DFT results

compound & symmetry & theory & remark & calculated energy gap including spin-orbit interaction [eV] \\
\hline
Cs4InSbBr12 & P4/mmm & HSE06 & - & 0.93 \\
Hf$_{5}$FeRh$_{4}$ & P4/mmm, No. 123 & r²SCAN & - & 0.00 \\
CuSbF$_{6}$ & P-31c, No. 163 & r²SCAN & - & 0.00 \\
Fe$_{3}$Sn & I4/mmm, No. 139 & r²SCAN & - & 0.00 \\
Sr2MgIr3Ga4 & P-4m2 & r²SCAN & - & 0.00 \\
Sr$_{2}$RhIr$_{3}$Sb$_{4}$ & P-4m2, No. 115 & r²SCAN & - & 0.00 \\
V4SnC2Se & P-6m2 & r²SCAN & - & 0.00 \\
Bi₂AlAu₃ & Pm & HSE06 & - & 0.00 \\
CaMg$_{6}$ZnO$_{8}$ & P4/mmm, No. 123 & HSE06 & - & 4.53 \\
PdAgAu$_{2}$ & P4/mmm, No. 123 & r²SCAN & - & 0.00 \\
Y$_{3}$Au$_{3}$Al$_{8}$ & C2/m, No. 12 & r²SCAN & - & 0.00 \\
BiInSr₂As & P2₁/m & HSE06 & - & 0.00 \\
Y4As3Te & P63/mmc & r²SCAN+rVV10 & - & 0.00 \\
TlCu$_{2}$ZrF$_{8}$ & C2/m, No. 12 & r²SCAN+U & - & 0.00 \\
Mn2Co2Ir2GaAl & P-4m2 & r²SCAN & - & 0.00 \\
Fe$_{5}$Pd$_{6}$Pt & Immm, No. 71 & r²SCAN & - & 0.00 \\
Ag2GeSbSe4 & Pmn21 & HSE06 & - & 0.00 \\
Ni$_{4}$ZnSn & C2/m, No. 12 & r²SCAN & - & 0.00 \\
NiPt4CuGa2 & P4/mmm & r²SCAN & - & 0.00 \\
ZnNiTe & R3m, No. 160 & r²SCAN+rVV10 & - & 0.00 \\
EuPtGe$_{3}$ & I4mm, No. 107 & r²SCAN & - & 0.00 \\
HoPt$_{2}$Si$_{2}$ & P4/nmm, No. 129 & r²SCAN & 4f levels left out & 0.00 \\
Tl$_{3}$AtCl$_{2}$ & C2/c, No. 15 & r²SCAN+rVV10 & - & 1.40 \\
SrZn$_{2}$Sn$_{2}$ & P2$_{1}$/m, No. 11 & r²SCAN & - & 0.00 \\